Formula & Symmetry & System & Theory & Remark & Result \\
\hline
cubic silicon & Fd-3m, no. 227 & antimony on the silicon site at the undissociated 60° dislocation, Burgers vector 1/2⟨110⟩, line along ⟨110⟩, glide plane (111), core structure: glide set, with a 5/7 ring and its core atoms paired along the line, one defect per 15.4 Å of line & HSE06 on r2SCAN geometries & the same calculation in r2SCAN missed its lab check & binding energy to the dislocation (positive = attractive) at a Fermi level 0.23 eV above the VBM 0.47 eV; binding energy to the dislocation (positive = attractive) at a Fermi level 0.73 eV above the VBM 0.47 eV \\
monoclinic zirconia & - & Co_Zr center, net spin 5 μB at charge +2 and 4 μB at charge +1 & HISS & the same atoms are lower as another defect; the spin is unsure; the host itself traps this carrier about as well; this method missed its lab check & (+2/+1) level relative to the valence band maximum 0.66 eV; (+2/+1) level's depth below the conduction band minimum 5.47 eV \\